{"formula": "low-density non-crystalline InGaZnO₄ (mass density 5.24 g/cm³)", "case": "O vacancy (charge +1; the missing O was bonded to 1 In and 2 Zn; nearest metals Zn at 1.7 Å, In at 2.2 Å, Zn at 2.3 Å, Zn at 3.7 Å and In at 4.0 Å)", "xc": "r²SCAN", "remark": "not checked against measurements; a learned potential made the glass; this form is never the stable one in HSE06", "overall ESR hyperfine broadening from In, Ga and H nuclei (standard deviation σ) [mT]": 303.3, "standard deviation σ of the entire In, Ga and H hyperfine pattern in ESR after removing the nucleus with the largest contribution [mT]": 11.2, "PR_spin (fraction of cell, ≈170 atoms)": 0.044}
{"formula": "amorphous Ga₂O₃", "case": "O vacancy (charge +1; the missing O was bonded to 3 Ga; nearest metals Ga at 1.9 Å, Ga at 2.2 Å, Ga at 2.3 Å, Ga at 3.3 Å and Ga at 3.4 Å)", "xc": "r²SCAN", "remark": "not checked against measurements; a learned potential made the glass; this form is never the stable one in HSE06", "overall ESR hyperfine broadening from In, Ga and H nuclei (standard deviation σ) [mT]": 123.9, "standard deviation σ of the entire In, Ga and H hyperfine pattern in ESR after removing the nucleus with the largest contribution [mT]": 2.8, "PR_spin (fraction of cell, ≈180 atoms)": 0.020}
{"formula": "a-InGaZnO (In:Ga:Zn = 1:3:2)", "case": "O vacancy (charge +1; the missing O was bonded to 3 Ga; nearest metals Ga at 1.7 Å, Ga at 1.7 Å, Zn at 3.1 Å, Ga at 3.3 Å and Zn at 3.3 Å)", "xc": "LAK on r²SCAN geometries", "remark": "not checked against measurements; a learned potential made the glass; this form is never the stable one in HSE06", "overall ESR hyperfine broadening from In, Ga and H nuclei (standard deviation σ) [mT]": 81.3, "standard deviation σ of the entire In, Ga and H hyperfine pattern in ESR after removing the nucleus with the largest contribution [mT]": 10.8, "PR_spin (fraction of cell, ≈170 atoms)": 0.041}
{"formula": "amorphous GaZnO_x (Ga/Zn = 1/1)", "case": "O vacancy (charge +1)", "xc": "r²SCAN", "remark": "not checked against measurements; a learned potential made the glass; such forms are almost never the stable ones; some sites may ionize in a larger cell; some sites aren't minima in HSE06", "SD of the complete ESR hyperfine pattern from In, Ga and H (36-site average) [mT]": 66.0, "rms width of the whole ESR spectrum from In, Ga and H hyperfine splittings (smallest of 36 sites) [mT]": 2.7, "standard deviation σ of the entire electron paramagnetic resonance spectrum due to indium, gallium and hydrogen hyperfine splittings, largest of 36 sites [mT]": 166.9, "1σ spread over 36 sites in the rms width of the full EPR spectrum due to In, Ga and H hyperfine splittings [mT]": 43.2}
{"formula": "a-InGaZnO (In:Ga:Zn = 1:3:6)", "case": "O vacancy (charge +1; the missing O was bonded to 1 Ga and 2 Zn; nearest metals Ga at 1.6 Å, Zn at 1.7 Å, Zn at 2.6 Å, Ga at 3.0 Å and Zn at 3.7 Å)", "xc": "HSE06 on r²SCAN geometries", "remark": "not checked against measurements; a learned potential made the glass; this form is never the stable one in HSE06", "overall ESR hyperfine broadening from In, Ga and H nuclei (standard deviation σ) [mT]": 41.2, "standard deviation σ of the entire In, Ga and H hyperfine pattern in ESR after removing the nucleus with the largest contribution [mT]": 0.6, "PR_spin (fraction of cell, ≈150 atoms)": 0.043}
{"formula": "a-InGaZnO (In:Ga:Zn = 3:1:2)", "case": "O vacancy (charge +1; the missing O was bonded to 1 In and 2 Zn; nearest metals In at 2.0 Å, Zn at 2.1 Å, Zn at 2.2 Å, In at 3.3 Å and Ga at 3.5 Å)", "xc": "LAK on r²SCAN geometries", "remark": "not checked against measurements; a learned potential made the glass; this form is never the stable one in HSE06", "overall ESR hyperfine broadening from In, Ga and H nuclei (standard deviation σ) [mT]": 275.0, "standard deviation σ of the entire In, Ga and H hyperfine pattern in ESR after removing the nucleus with the largest contribution [mT]": 6.9, "PR_spin (fraction of cell, ≈170 atoms)": 0.052}
{"formula": "amorphous Ga-Zn oxide (Ga:Zn = 5:1)", "case": "interstitial H (charge 0; as H on metal; nearest metals Ga at 2.0 Å, Ga at 2.4 Å, Ga at 2.9 Å, Ga at 3.0 Å and Ga at 3.0 Å)", "xc": "LAK on r²SCAN geometries", "remark": "not checked against measurements; a learned potential made the glass; this form is never the stable one in HSE06", "overall ESR hyperfine broadening from In, Ga and H nuclei (standard deviation σ) [mT]": 21.0, "standard deviation σ of the entire In, Ga and H hyperfine pattern in ESR after removing the nucleus with the largest contribution [mT]": 3.8, "PR_spin (fraction of cell, ≈170 atoms)": 0.023}
{"formula": "amorphous In-Zn oxide (In:Zn = 5:1)", "case": "O vacancy holding one H (charge 0; as H on metal; the missing O was bonded to 3 In and 1 Zn; nearest metals Zn at 2.1 Å, In at 2.1 Å, In at 2.2 Å, In at 2.4 Å and In at 3.4 Å)", "xc": "HSE06 on r²SCAN geometries", "remark": "not checked against measurements; a learned potential made the glass; it may ionize in a larger cell; this form is never the stable one in HSE06", "overall ESR hyperfine broadening from In, Ga and H nuclei (standard deviation σ) [mT]": 454.3, "standard deviation σ of the entire In, Ga and H hyperfine pattern in ESR after removing the nucleus with the largest contribution [mT]": 12.6, "PR_spin (fraction of cell, ≈170 atoms)": 0.032}